{"compound": "orthorhombic TaNCl", "space_group": "Pmmn", "system": "compare: mixture", "method": "PBEsol", "volume in PBEsol [Å³ per atom]": 18.32, "formation energy in PBEsol [eV per atom]": -1.281}
{"compound": "monoclinic calcium zirconium oxide (Ca₂Zr₃O₈)", "space_group": "Pm", "system": "compare: mixture", "method": "BEEF-vdW against the same mixture", "energy in BEEF-vdW above the mixture of its competing phases [meV per atom]": 36}
{"compound": "monoclinic calcium manganese tantalum oxide (Ca₂MnTaO₆)", "space_group": "P2₁/c", "method": "PBE", "energy of formation [eV/atom]": -2.7}
{"compound": "trigonal lithium chromium selenide (LiCrSe₂)", "space_group": "P3̄m1", "method": "derived from spin-polarised G0W0 from HSE06", "widening of HSE06's gap by G0W0 [eV]": 0.54}